[harmonic transition-state theory on RPBE//rev-vdW-DF2] step Ru(acac)2(CO)2* → Ru(acac)2(CO)* + CO* on the (0001) face of ruthenium precovered by 12.6 Si atoms per nm², 1.59 nm² cell, acac: acetylacetonate (remark: the surface itself rearranges; an adsorbed state may be short-lived; the layer has a lower arrangement that the search missed; the search may have missed a lower arrangement of the layer; DFT didn't follow the whole path; may be too fast, as any rise to the separated fragments isn't counted; the reactant is unbound in this method, so this means little): log10 of the forward rate constant in s⁻¹ (200 °C) = -4.3, log10 of the forward rate constant in s⁻¹ (300 °C) = -1.4, log10 of the forward rate constant in s⁻¹ (400 °C) = 0.5
[harmonic transition-state theory on r2SCAN+rVV10//rev-vdW-DF2] the reaction Al(CH3)2Cl* → Al(CH3)2* + Cl* on Al-terminated Al3Ta(110) precovered with 3.6 N(CH3)2 per nm², 1.4 nm² cell (remark: the same calculation in rev-vdW-DF2 missed its lab check on clean surfaces' barriers; the layer rearranges into a higher form than its reference, and a lower one may exist; may be too fast, as any rise to the separated fragments isn't counted): log10 of the forward rate constant in s⁻¹ (200 °C) = 6.4, log10 of the forward rate constant in s⁻¹ (300 °C) = 7.7, log10 of the forward rate constant in s⁻¹ (400 °C) = 8.6, log10 of the reaction probability per collision from the gas (300 °C, if the layer doesn't block it) = -4.0
[harmonic transition-state theory on rev-vdW-DF2] elementary step SiH3N(CH3)2* → N(CH3)2* + SiH3* on the Si-terminated tetragonal WSi2(112) slab bearing 14.5 F per nm², 1.24 nm² of surface per periodic cell (remark: this method missed its lab check on clean surfaces' barriers; the surface itself rearranges; the layer rearranges into a higher form than its reference, and a lower one may exist; the layer has a lower arrangement that the search missed; the barrier may be too high, as the path starts above the reactants' lowest state; may include a further rebuilding of the surface; may be too fast, as any rise to the separated fragments isn't counted): log10 of the forward rate constant in s⁻¹ (200 °C) = -15.9, log10 of the forward rate constant in s⁻¹ (300 °C) = -10.7, log10 of the forward rate constant in s⁻¹ (400 °C) = -7.1
[harmonic transition-state theory on optB88-vdW//rev-vdW-DF2] Rh(acac)3* + O* → Rh(CH3C(O)CHC(CH2)O)(acac)2* + OH* on Rh(100), acac: acetylacetonate (remark: the same calculation in rev-vdW-DF2 missed its lab check on barriers): log10 of the forward rate constant in s⁻¹ (200 °C, per site at unit coverages) = 3.9, log10 of the forward rate constant in s⁻¹ (300 °C, per site at unit coverages) = 5.4, log10 of the forward rate constant in s⁻¹ (400 °C, per site at unit coverages) = 6.4, log10 of the backward rate constant in s⁻¹ (300 °C, per site at unit coverages) = -9.7
[harmonic transition-state theory on r2SCAN+rVV10//rev-vdW-DF2] surface reaction Mo(CO)* ⟶ Mo* + CO* over beta-Mo2N (001) with Mo/N termination (remark: the same calculation in rev-vdW-DF2 missed its lab check on barriers; an earlier saddle may be higher): log10 of the forward rate constant in s⁻¹ (200 °C) = 9.0, log10 of the forward rate constant in s⁻¹ (300 °C) = 9.8, log10 of the forward rate constant in s⁻¹ (400 °C) = 10.3, log10 of the backward rate constant in s⁻¹ (300 °C, per site at unit coverages) = 11.7
[harmonic transition-state theory on optB88-vdW//rev-vdW-DF2] reaction Ti(CH3)Cp2* → TiCp2* + CH3* on Si/Ti-terminated Ti5Si3(0001) (remark: the same calculation in rev-vdW-DF2 missed its lab check on barriers; the program warned about an electronic state; an adsorbate's ring lies on the surface, and has nearly left its metal): log10 of the forward rate constant in s⁻¹ (200 °C) = 7.2, log10 of the forward rate constant in s⁻¹ (300 °C) = 8.3, log10 of the forward rate constant in s⁻¹ (400 °C) = 9.0
[harmonic transition-state theory on RPBE//rev-vdW-DF2] the reaction (CH3)2NNH2* → CH3N(CH2)NH2* + H* on Mo(110) precovered with 10.7 F per nm², 1.12 nm² cell (remark: the layer rearranges into a higher form than its reference, and a lower one may exist; the layer has a lower arrangement that the search missed; the barrier may be too high, as the path starts above the reactants' lowest state; may be too fast, as any rise to the separated fragments isn't counted): log10 of the forward rate constant in s⁻¹ (200 °C) = 4.7, log10 of the forward rate constant in s⁻¹ (300 °C) = 6.1, log10 of the forward rate constant in s⁻¹ (400 °C) = 7.2
[harmonic transition-state theory on r2SCAN+rVV10//rev-vdW-DF2] reaction AlH2Cl* → AlHCl* + H* on Al-terminated D023-ZrAl3(110) (remark: the same calculation in rev-vdW-DF2 missed its lab check on barriers): log10 of the forward rate constant in s⁻¹ (200 °C) = 9.4, log10 of the forward rate constant in s⁻¹ (300 °C) = 10.1, log10 of the forward rate constant in s⁻¹ (400 °C) = 10.7, log10 of the backward rate constant in s⁻¹ (300 °C, per site at unit coverages) = 11.6, log10 of the reaction probability per collision from the gas (300 °C) = 0.0
[harmonic transition-state theory on optB88-vdW//rev-vdW-DF2] the reaction Ni(cyclo[C(CHCH3)CHCHCHCH])(EtCp)* → Ni(EtCp)* + cyclo[C(CHCH3)CHCHCHCH]* on Al-terminated NiAl(100) (remark: the same calculation in rev-vdW-DF2 missed its lab check on barriers; a bond is so stretched that an adsorbate may be little more than its pieces): log10 of the forward rate constant in s⁻¹ (200 °C) = 5.1, log10 of the forward rate constant in s⁻¹ (300 °C) = 6.3, log10 of the forward rate constant in s⁻¹ (400 °C) = 7.1
[harmonic transition-state theory on RPBE//rev-vdW-DF2] the reaction SiH2I2* → SiH2I* + I* on Ni/Si-terminated NiSi(111) precovered with 8.6 CO per nm², 1.16 nm² cell (remark: the surface itself rearranges; it may split as it lands; the layer rearranges into a higher form than its reference, and a lower one may exist; the reactant is unbound in this method, so this means little): log10 of the forward rate constant in s⁻¹ (200 °C) = -16.2, log10 of the forward rate constant in s⁻¹ (300 °C) = -11.2, log10 of the forward rate constant in s⁻¹ (400 °C) = -7.7
[harmonic transition-state theory on rev-vdW-DF2] reaction Zr(CH3O)(MeCp)2(CH3)* → Zr(CH3O)(MeCp)2(CH2)* + H* on Si-terminated ZrSi2(021) (axes c < a < b) (remark: this method missed its lab check on barriers): log10 of the forward rate constant in s⁻¹ (200 °C) = 6.5, log10 of the forward rate constant in s⁻¹ (300 °C) = 7.6, log10 of the forward rate constant in s⁻¹ (400 °C) = 8.5, log10 of the backward rate constant in s⁻¹ (300 °C, per site at unit coverages) = -0.4, log10 of the reaction probability per collision from the gas (300 °C) = -0.3
[harmonic transition-state theory on rev-vdW-DF2] reaction AlH(CH3)2* → AlH(CH3)* + CH3* on Al-terminated RuAl(100) precovered with 2.5 Me-amd per nm², 1.61 nm² cell, Me-amd: N,N'-dimethylacetamidinate (remark: this method missed its lab check on clean surfaces' barriers): log10 of the forward rate constant in s⁻¹ (200 °C) = 3.4, log10 of the forward rate constant in s⁻¹ (300 °C) = 5.1, log10 of the forward rate constant in s⁻¹ (400 °C) = 6.4, log10 of the backward rate constant in s⁻¹ (300 °C, per site at unit coverages) = 6.0, log10 of the reaction probability per collision from the gas (300 °C, if the layer doesn't block it) = -0.2
[harmonic transition-state theory on RPBE//rev-vdW-DF2] Ni(tmeda)Cl2* + Al(CH3)2* → Ni(tmeda)Cl* + Al(CH3)2Cl* on the Al-terminated Ni2Al3(10-11) surface, tmeda: tetramethylethylenediamine (remark: a lower path, on which other bonds change too, may exist; a much lower path may exist): log10 of the forward rate constant in s⁻¹ (200 °C, per site at unit coverages) = 0.0, log10 of the forward rate constant in s⁻¹ (300 °C, per site at unit coverages) = 2.3, log10 of the forward rate constant in s⁻¹ (400 °C, per site at unit coverages) = 3.9, log10 of the backward rate constant in s⁻¹ (300 °C, per site at unit coverages) = -3.5
[harmonic transition-state theory on RPBE//rev-vdW-DF2] the reaction SiBr2I* → SiBr2* + I* on Mo/Si-terminated tetragonal MoSi2(110) (remark: further bonds break past the saddle): log10 of the forward rate constant in s⁻¹ (200 °C) = 10.8, log10 of the forward rate constant in s⁻¹ (300 °C) = 11.1, log10 of the forward rate constant in s⁻¹ (400 °C) = 11.3, log10 of the backward rate constant in s⁻¹ (300 °C, per site at unit coverages) = 9.2
[harmonic transition-state theory on r2SCAN+rVV10//rev-vdW-DF2] the reaction CH2CHCH2O* → CH2CHCH2* + O* on Ni(111) (remark: the same calculation in rev-vdW-DF2 missed its lab check on barriers): log10 of the forward rate constant in s⁻¹ (200 °C) = 6.6, log10 of the forward rate constant in s⁻¹ (300 °C) = 7.8, log10 of the forward rate constant in s⁻¹ (400 °C) = 8.6, log10 of the backward rate constant in s⁻¹ (300 °C, per site at unit coverages) = 1.7
[harmonic transition-state theory on optB88-vdW//rev-vdW-DF2] loss of one H atom from adsorbed CH2CC to the Hf/N-terminated HfN(100) surface, leaving CHCC* and H* (remark: the same calculation in rev-vdW-DF2 missed its lab check on barriers): log10 of the forward rate constant in s⁻¹ (200 °C) = 1.4, log10 of the forward rate constant in s⁻¹ (300 °C) = 3.4, log10 of the forward rate constant in s⁻¹ (400 °C) = 4.9, log10 of the backward rate constant in s⁻¹ (300 °C, per site at unit coverages) = 4.8
[harmonic transition-state theory on r2SCAN+rVV10//rev-vdW-DF2] reaction AlH(iPr-amd)* → Al(iPr-amd)* + H* on Al/Cu-terminated η2-CuAl(001) (axes b < c < a), iPr-amd: N,N'-diisopropylacetamidinate (remark: the same calculation in rev-vdW-DF2 missed its lab check on barriers; the barrier may be far too high, as the path may not begin at the reactant's lowest pose): log10 of the forward rate constant in s⁻¹ (200 °C) = 4.0, log10 of the forward rate constant in s⁻¹ (300 °C) = 6.1, log10 of the forward rate constant in s⁻¹ (400 °C) = 7.6, log10 of the backward rate constant in s⁻¹ (300 °C, per site at unit coverages) = 11.5
[harmonic transition-state theory on optB88-vdW//rev-vdW-DF2] the reaction CoCp(CO)2* → CoCp(CO)* + CO* on Si-terminated CoSi2(111) precovered with 2.0 (Cp) per nm², 1.49 nm² cell (remark: the same calculation in rev-vdW-DF2 missed its lab check on clean surfaces' barriers; the layer rearranges into a higher form than its reference, and a lower one may exist; the search may have missed a lower arrangement of the layer; may be too fast, as any rise to the separated fragments isn't counted): log10 of the forward rate constant in s⁻¹ (200 °C) = 7.0, log10 of the forward rate constant in s⁻¹ (300 °C) = 8.1, log10 of the forward rate constant in s⁻¹ (400 °C) = 8.8, log10 of the reaction probability per collision from the gas (300 °C, if the layer doesn't block it) = 0.0
[harmonic transition-state theory on rev-vdW-DF2] the reaction Ti(C6H6)2(NH3)* → Ti(C6H6)(NH3)* + C6H6* on N/Ti-terminated TiN(100) (remark: this method missed its lab check on barriers; the path may rise further; only an estimate, as no saddle converged): log10 of the forward rate constant in s⁻¹ (200 °C) = 2.5, log10 of the forward rate constant in s⁻¹ (300 °C) = 4.3, log10 of the forward rate constant in s⁻¹ (400 °C) = 5.5, log10 of the backward rate constant in s⁻¹ (300 °C, per site at unit coverages) = -3.0
[harmonic transition-state theory on RPBE//rev-vdW-DF2] WF6* + Zn* → WF5* + ZnF* on W(110) (remark: an adsorbed state has a lower form, perhaps behind a barrier; only an estimate, as no saddle converged; further bonds break past the saddle): log10 of the forward rate constant in s⁻¹ (200 °C, per site at unit coverages) = 9.0, log10 of the forward rate constant in s⁻¹ (300 °C, per site at unit coverages) = 9.4, log10 of the forward rate constant in s⁻¹ (400 °C, per site at unit coverages) = 9.7
[harmonic transition-state theory on RPBE//rev-vdW-DF2] dissociation of Ir(acac)3* into Ir(acac)2* and acac* on Ir(111) with 15.5 preadsorbed Zn atoms per nm², 1.61 nm² cell, acac: acetylacetonate (remark: may be too fast, as any rise to the separated fragments isn't counted; the reactant is unbound in this method, so this means little): log10 of the forward rate constant in s⁻¹ (200 °C) = -24.8, log10 of the forward rate constant in s⁻¹ (300 °C) = -18.4, log10 of the forward rate constant in s⁻¹ (400 °C) = -13.9
[harmonic transition-state theory on RPBE//rev-vdW-DF2] the reaction Ti(CH3CH(CH3)O)4* → Ti(CH3CH(CH3)O)3(CH3C(CH3)O)* + H* on Si-terminated C54-TiSi2(111) precovered with 2.8 CH3CH(CH3)O per nm², 1.82 nm² cell (remark: the surface itself rearranges; the search may have missed a lower arrangement of the layer; may be too fast, as any rise to the separated fragments isn't counted; the reactant is unbound in this method, so this means little): log10 of the forward rate constant in s⁻¹ (200 °C) = -5.5, log10 of the forward rate constant in s⁻¹ (300 °C) = -2.4, log10 of the forward rate constant in s⁻¹ (400 °C) = -0.2
[harmonic transition-state theory on r2SCAN+rVV10//rev-vdW-DF2] the reaction CH3NC(CH3)(O)NCH2* → CH3NC(CH3)O* + CH2N* on Co(0001) (remark: the same calculation in rev-vdW-DF2 missed its lab check on barriers): log10 of the forward rate constant in s⁻¹ (200 °C) = 8.2, log10 of the forward rate constant in s⁻¹ (300 °C) = 9.2, log10 of the forward rate constant in s⁻¹ (400 °C) = 9.8, log10 of the backward rate constant in s⁻¹ (300 °C, per site at unit coverages) = -3.8
[harmonic transition-state theory on rev-vdW-DF2] Langmuir–Hinshelwood step Si2H6* + I* → SiH3SiH2* + HI* on I-precovered (5.2 I per nm²), Si-terminated NbSi2(10-12), 1.53 nm² of surface per periodic cell (remark: this method missed its lab check on clean surfaces' barriers; the surface itself rearranges; an adsorbed state may be short-lived; the barrier may be too high, as the path starts above the reactants' lowest state; the layer rearranges into a higher form than its reference, and a lower one may exist): log10 of the forward rate constant in s⁻¹ (200 °C, per site at unit coverages) = -21.2, log10 of the forward rate constant in s⁻¹ (300 °C, per site at unit coverages) = -15.4, log10 of the forward rate constant in s⁻¹ (400 °C, per site at unit coverages) = -11.3
[harmonic transition-state theory on RPBE//rev-vdW-DF2] the reaction Ni(cyclo[CCHCHCHCH])(CH2CHCH2)* → Ni(CH2CHCH2)* + cyclo[CCHCHCHCH]* on Ni-terminated δ-Ni2Si(100) (axes b < a < c) (remark: an adsorbate's ring lies on the surface, and has nearly left its metal): log10 of the forward rate constant in s⁻¹ (200 °C) = 7.9, log10 of the forward rate constant in s⁻¹ (300 °C) = 8.8, log10 of the forward rate constant in s⁻¹ (400 °C) = 9.4
[harmonic transition-state theory on rev-vdW-DF2] the reaction SiHCl3* → SiHCl2* + Cl* on Si-terminated PtSi(011) (axes b < a < c) precovered with 3.8 PF3 per nm², 1.58 nm² cell (remark: this method missed its lab check on clean surfaces' barriers; the layer has a lower arrangement that the search missed; the barrier may be too high, as the path starts above the reactants' lowest state; the layer rearranges into a higher form than its reference, and a lower one may exist; the saddle is mainly another motion than the bond's breaking; may be too fast, as any rise to the separated fragments isn't counted): log10 of the forward rate constant in s⁻¹ (200 °C) = 3.5, log10 of the forward rate constant in s⁻¹ (300 °C) = 5.0, log10 of the forward rate constant in s⁻¹ (400 °C) = 6.1, log10 of the reaction probability per collision from the gas (300 °C, if the layer doesn't block it) = -7.5
[harmonic transition-state theory on RPBE//rev-vdW-DF2] SiH2Cl2* → SiHCl2* + H* step on Si-terminated Mo3Si(110) at a PF3 precoverage of 3.7 nm⁻², 1.35 nm² of surface per periodic cell (remark: the layer rearranges into a higher form than its reference, and a lower one may exist; an adsorbed state may be short-lived; the reactant is unbound in this method, so this means little): log10 of the forward rate constant in s⁻¹ (200 °C) = 12.4, log10 of the forward rate constant in s⁻¹ (300 °C) = 12.6, log10 of the forward rate constant in s⁻¹ (400 °C) = 12.7
[harmonic transition-state theory on r2SCAN+rVV10//rev-vdW-DF2] the reaction SiHBr2* → SiBr2* + H* on Si-terminated Mo5Si3(110) (remark: the same calculation in rev-vdW-DF2 missed its lab check on barriers): log10 of the forward rate constant in s⁻¹ (200 °C) = 5.8, log10 of the forward rate constant in s⁻¹ (300 °C) = 7.1, log10 of the forward rate constant in s⁻¹ (400 °C) = 8.1, log10 of the backward rate constant in s⁻¹ (300 °C, per site at unit coverages) = 5.6
[harmonic transition-state theory on r2SCAN+rVV10//rev-vdW-DF2] SiH3Cl(ads) → SiH2Cl(ads) + H(ads) over Si-precovered (14.4 per nm²) Ru/Si-terminated RuSi(110) of the CsCl type, 0.97 nm² of surface per periodic cell (remark: the same calculation in rev-vdW-DF2 missed its lab check on clean surfaces' barriers): log10 of the forward rate constant in s⁻¹ (200 °C) = 4.3, log10 of the forward rate constant in s⁻¹ (300 °C) = 5.5, log10 of the forward rate constant in s⁻¹ (400 °C) = 6.4, log10 of the reaction probability per collision from the gas (300 °C) = -7.0
[harmonic transition-state theory on optB88-vdW//rev-vdW-DF2] the reaction Sc(Me-amd)2* → Sc(CH3NC(CH3)NCH2)(Me-amd)* + H* on Sc/Si-terminated ScSi(010) (axes c < a < b), Me-amd: N,N'-dimethylacetamidinate (remark: the same calculation in rev-vdW-DF2 missed its lab check on barriers): log10 of the forward rate constant in s⁻¹ (200 °C) = 3.7, log10 of the forward rate constant in s⁻¹ (300 °C) = 5.3, log10 of the forward rate constant in s⁻¹ (400 °C) = 6.4, log10 of the backward rate constant in s⁻¹ (300 °C, per site at unit coverages) = 4.1
[harmonic transition-state theory on optB88-vdW//rev-vdW-DF2] Langmuir–Hinshelwood step TaI5* + H* → TaI4* + HI* on H-precovered (13.8 H per nm²), Si-terminated TaSi2(10-12), 1.53 nm² of surface per periodic cell (remark: the same calculation in rev-vdW-DF2 missed its lab check on clean surfaces' barriers; the surface itself rearranges; the layer rearranges into a higher form than its reference, and a lower one may exist; only an estimate, as no saddle converged; may be too fast, as any rise to the separated fragments isn't counted): log10 of the forward rate constant in s⁻¹ (200 °C, per site at unit coverages) = -7.5, log10 of the forward rate constant in s⁻¹ (300 °C, per site at unit coverages) = -4.0, log10 of the forward rate constant in s⁻¹ (400 °C, per site at unit coverages) = -1.5
[harmonic transition-state theory on optB88-vdW//rev-vdW-DF2] Si(CH3)2* dissociation into SiCH3* and CH3* on Pt(111) (remark: the same calculation in rev-vdW-DF2 missed its lab check on barriers): log10 of the forward rate constant in s⁻¹ (200 °C) = 7.0, log10 of the forward rate constant in s⁻¹ (300 °C) = 7.9, log10 of the forward rate constant in s⁻¹ (400 °C) = 8.5, log10 of the backward rate constant in s⁻¹ (300 °C, per site at unit coverages) = 4.1